Crystal; Symmetry; Theory; Remark; Result; lab value
TlAcSnCl6; P3; HSE06; -; theoretical minimum direct energy gap 4.11 eV; -
MgCdCl4; R-3m; r2SCAN, averaged at 300 K; -; avg. mh* 5.14 m_0; -
NbO₂Br; Pnma; HSE06; -; theoretical minimum direct energy gap 2.83 eV; -
Cs₅AgCl₄; R-3m; r2SCAN; -; E_form -1.76 eV/atom; -
BaRhIrP₂; I-4m2; r2SCAN; -; volume per atom 19.9 A^3/atom; -
Mg₂V₂O₇; C2/m; r2SCAN; -; "integrated intensity of the strongest infrared band 2976 km/mol per formula unit; total integrated infrared absorption intensity per unit volume 103.84 km/mol per Å³; ratio of strongest-line to total infrared intensity (I_max/I_tot) 22 %; frequency of the highest optical mode at q = 0 neglecting LO–TO splitting 932 cm⁻¹"; -
MgAg₅Zn₄; C222₁; r2SCAN; -; net spin moment 0.00 μB per atom; -
Sn₃Se₂Br₂; R-3m; r2SCAN; -; high-frequency dielectric constant 12.03; -
Mg₂PI; R-3m; r2SCAN; -; volume per atom 25.7 A^3/atom; -
Tb₂Cd₃Si₃O₁₂; Ia-3d; PBEsol; 4f moments left out; net spin moment 0.00 μB per atom; -
monoclinic LaPO₄; -; r2SCAN; -; "crystal density 5.03 g/cm3; energy above the lowest-energy combination of other phases -179 meV/atom; energy of cohesion 6.41 eV/atom"; density 5.08 g/cm³ (monazite, calculated from cell)
Li₂AgBiSe₃; Cc; r2SCAN+rVV10; -; "crystal density 5.85 g/cm3; energy above the lowest-energy combination of other phases 67 meV/atom; energy of cohesion 3.17 eV/atom"; -